{"compound": "rocksalt MgO", "system": "defect pair of a Na-for-Mg substitution and a Ti-for-Mg substitution, charge 0, spin 1/2, about Cs symmetry, nucleus: Na with 6 O at 2.19 to 2.24 Å, part of the defect, 2.97 Å from the atom with the most spin", "method": "DFT-HSE06", "quadrupole coupling eQVzz/h of ²³Na [MHz]": -0.47, "net spin on the atom (in its Voronoi cell) [electrons]": 0.001}